{"compound": "MoNb5", "space_group": "P4/mmm, no. 123", "method": "HSE06", "remark": "doubtful: it includes the strain energy of another functional's geometry", "enthalpy of formation [eV/atom]": -0.1}
{"compound": "HfBa2GeO6", "space_group": "P4/mmm, no. 123", "method": "revTPSS", "enthalpy of formation [eV/atom]": -2.9}
{"compound": "SnCdAg2STe3", "space_group": "Cm, no. 8", "system": "Cm ordering, 50% unlike pairs", "method": "HSE06", "enthalpy of formation [eV/atom]": -0.3}
{"compound": "Al2Rh3IrW2", "space_group": "Cmmm, no. 65", "method": "SCAN", "remark": "doubtful: it includes the strain energy of another functional's geometry", "enthalpy of formation [eV/atom]": -0.7}
{"compound": "Ti5Sn", "space_group": "Cmmm", "method": "LDA", "remark": "doubtful: it includes the strain energy of another functional's geometry", "enthalpy of formation [eV/atom]": -0.2}
{"compound": "Pt6Sc2B", "space_group": "Fm-3m, no. 225", "method": "HSE06", "enthalpy of formation [eV/atom]": -1.1}
{"compound": "La2Rh3Ag", "space_group": "R-3m", "method": "LDA", "remark": "doubtful: it includes the strain energy of another functional's geometry", "enthalpy of formation [eV/atom]": -0.5}
{"compound": "C7H5AtO2", "space_group": "P21, no. 4", "method": "r2SCAN+D3(BJ)", "enthalpy of formation [eV/atom]": -0.2}
{"compound": "Mn7PdN2", "space_group": "P4/mmm", "method": "PBEsol", "remark": "not the ground state; doubtful", "enthalpy of formation [eV/atom]": -0.2}
{"compound": "Cd3Se2Te", "space_group": "P3m1, no. 156", "method": "r2SCAN", "enthalpy of formation [eV/atom]": -0.7}
{"compound": "InAu6La2", "space_group": "Fm-3m, no. 225", "method": "PET-MAD-S 1.6 (machine-learned potential)", "enthalpy of formation [eV/atom]": -0.6}
{"compound": "platinum diselenide (PtSe2)", "space_group": "R-3m, no. 166", "method": "LDA", "enthalpy of formation [eV/atom]": -0.4}
{"compound": "Zn2RbCl5", "space_group": "C2, no. 5", "method": "r2SCAN", "enthalpy of formation [eV/atom]": -1.6}
{"compound": "Sn2Sr3O7", "space_group": "Cmcm, no. 63", "method": "N12", "remark": "doubtful: it includes the strain energy of another functional's geometry", "enthalpy of formation [eV/atom]": -2.3}
{"compound": "HgPbSi2P4", "space_group": "I-4, no. 82", "method": "PBEsol", "enthalpy of formation [eV/atom]": 0.0}
{"compound": "CoMn5", "space_group": "Amm2, no. 38", "method": "r2SCAN+rVV10", "enthalpy of formation [eV/atom]": 0.4}
{"compound": "PdPt2LaCa2Ge3", "space_group": "Amm2, no. 38", "method": "PBEsol", "enthalpy of formation [eV/atom]": -0.9}
{"compound": "La2NSF", "space_group": "C2/m, no. 12", "method": "PET-MAD-S 1.6 (machine-learned potential)", "enthalpy of formation [eV/atom]": -2.8}
{"compound": "Rh2GaAs", "space_group": "Pmc21", "method": "MACE-MPA-0 (machine-learned potential)", "enthalpy of formation [eV/atom]": -0.5}
{"compound": "CdNaCl3", "space_group": "R-3, no. 148", "method": "PBEsol", "enthalpy of formation [eV/atom]": -1.4}
{"compound": "Hf8Ni4As3P", "space_group": "Cm", "method": "PBEsol", "enthalpy of formation [eV/atom]": -0.9}
{"compound": "Hg3GeS2Se2", "space_group": "Cmmm, no. 65", "method": "rSCAN", "remark": "doubtful: it includes the strain energy of another functional's geometry", "enthalpy of formation [eV/atom]": -0.1}
{"compound": "Sn2Ge3C", "space_group": "Cm, no. 8", "method": "AM05", "remark": "doubtful: it includes the strain energy of another functional's geometry", "enthalpy of formation [eV/atom]": 0.4}
{"compound": "Sb3S4", "space_group": "C2/m, no. 12", "method": "vdW-DF-cx", "enthalpy of formation [eV/atom]": -0.4}
{"compound": "Gd3Al5O12 garnet", "method": "r2SCAN", "enthalpy of formation [eV/atom]": -3.5}
{"compound": "VAu3S3Te", "space_group": "R3m, no. 160", "method": "HSE06", "enthalpy of formation [eV/atom]": -0.3}
{"compound": "Mo3SnS2Se6", "space_group": "P3m1, no. 156", "method": "HSE06+D3(BJ)", "remark": "doubtful: it includes the strain energy of another functional's geometry", "enthalpy of formation [eV/atom]": -0.5}
{"compound": "Cu3Sc3SiSe8", "space_group": "P-4", "method": "PET-MAD-S 1.6 (machine-learned potential)", "enthalpy of formation [eV/atom]": -1.0}
{"compound": "Pb3MgSr2", "space_group": "Cm, no. 8", "method": "r2SCAN", "enthalpy of formation [eV/atom]": -0.5}
{"compound": "CdK2Cl4", "space_group": "C2/m, no. 12", "method": "HSE06", "remark": "doubtful: it includes the strain energy of another functional's geometry", "enthalpy of formation [eV/atom]": -1.7}
{"compound": "B4NP2As", "space_group": "Pmm2, no. 25", "method": "HSE06+D3(BJ)", "enthalpy of formation [eV/atom]": 0.2}
{"compound": "Zr5Si4", "space_group": "R-3m, no. 166", "method": "LDA", "remark": "doubtful: it includes the strain energy of another functional's geometry", "enthalpy of formation [eV/atom]": -0.6, "measured": "Zr5Si4 (P41212): formation enthalpy = -195.3 kcal/mol, or -0.941 eV/atom (298 K)"}